First-principles data

compound & space group & case & functional & result \\
\hline
S5Se3Sn3W & Cm & - & r²SCAN & lattice parameter a 12.82 angstrom; lattice parameter b 7.627 angstrom; cell length c 7.379 angstrom \\
Sn4SeTe3 & Cmmm & Br substituting for Se, 1 in 4 & r²SCAN & lattice parameter a 8.861 angstrom; lattice parameter b 12.64 angstrom; cell length c 4.494 angstrom; average distance from the dopant site to its 6 nearest neighbors 3.270 angstrom; relative change in volume per atom 1.544 % \\
ordered Hf0.25Ti0.75Ge & Pmmm & - & r²SCAN & lattice parameter a 3.753 angstrom; lattice parameter b 4.769 angstrom; cell length c 7.467 angstrom \\
intermetallic Pd4Cu3In2 & C2/m & - & r²SCAN & lattice parameter a 8.254 angstrom; lattice parameter b 4.068 angstrom; cell length c 8.198 angstrom; ρ 10.46 g/cc; average nearest-neighbour interatomic distance 2.646 angstrom; cell angle beta (conventional cell) 102.7 deg \\
Ga3Al4As7 & Imm2 & - & r²SCAN & lattice parameter a 4.015 angstrom; lattice parameter b 28.08 angstrom; cell length c 5.670 angstrom \\
ordered Hf0.375Ti0.625Si & Pm & gallium replacing silicon (site 4 of 8), 1-in-16 replacement & r²SCAN & lattice parameter a 6.683 angstrom; lattice parameter b 3.683 angstrom; cell length c 10.20 angstrom; average distance from the dopant site to its 9 nearest neighbors 2.650 angstrom; relative change in volume per atom 0.609 % \\
Rh2ZnB (rhodium zinc boride) & P21/m & - & r²SCAN & lattice parameter a 2.903 angstrom; lattice parameter b 5.673 angstrom; cell length c 5.922 angstrom; ρ 9.905 g/cc; average nearest-neighbour interatomic distance 2.234 angstrom; average nearest-neighbor distance around Rh (CN = 3) 2.167 angstrom \\
Hf7TiC6N2 & Cm & P substituting for N (site 2 of 2), 1 in 4 & r²SCAN & lattice parameter a 21.46 angstrom; lattice parameter b 3.277 angstrom; cell length c 5.674 angstrom; average distance from the dopant site to its 6 nearest neighbors 2.456 angstrom; relative change in volume per atom 3.233 % \\
intermetallic Mg4IrNiIn2 & P-6m2 & manganese replacing magnesium (next to 3 In, 3 Ir, 4 Mg and 1 Ni), 1-in-16 replacement & r²SCAN & lattice parameter a 4.543 angstrom; cell length c 8.376 angstrom; average distance from the dopant site to its 11 nearest neighbors 2.837 angstrom; relative change in volume per atom -0.890 % \\
IInTe & C2/m & selenium replacing iodine, 1-in-12 replacement & r2SCAN+D3(BJ) & lattice parameter a 15.79 angstrom; lattice parameter b 4.382 angstrom; cell length c 7.523 angstrom; avg. dopant–NN distance 2.525 angstrom; relative change in volume per atom -0.828 % \\
intermetallic HfRhCuZn & F-43m & niobium replacing hafnium, 1-in-8 replacement & r²SCAN & lattice parameter a 6.201 angstrom; average distance from the dopant site to its 8 nearest neighbors 2.637 angstrom; relative change in volume per atom -0.556 % \\
Ga5InN5Sb & P3m1 & - & r²SCAN & lattice parameter a 3.232 angstrom; cell length c 19.94 angstrom \\
Ag7Cu3 & P4mm & - & r²SCAN & lattice parameter a 2.869 angstrom; cell length c 18.87 angstrom; ρ 10.11 g/cc; average nearest-neighbour interatomic distance 2.713 angstrom; minimum distance between any two atoms 2.454 angstrom \\
Ca2Ag5Zn2 & P4/mmm & Au substituting for Zn, 1 in 8 & r²SCAN & lattice parameter a 4.298 angstrom; cell length c 9.867 angstrom; average distance from the dopant site to its 5 nearest neighbors 2.725 angstrom; relative change in volume per atom 0.488 % \\
intermetallic Ru2Co3Ni5 & P3m1 & platinum replacing nickel (site 4 of 5), 6.67% Pt-doped & GGA-PBEsol & lattice parameter a 2.546 angstrom; cell length c 20.18 angstrom; average distance from the dopant site to its 12 nearest neighbors 2.568 angstrom; relative change in volume per atom 1.387 % \\
MgSc3Au2 & P4/mmm & - & r²SCAN & lattice parameter a 3.440 angstrom; cell length c 10.45 angstrom; ρ 7.432 g/cc; average nearest-neighbour interatomic distance 2.932 angstrom; minimum distance between any two atoms 2.870 angstrom \\